PBE+U gives Co4OF6 [Ccce] a ΔHf of -2.12 eV per atom.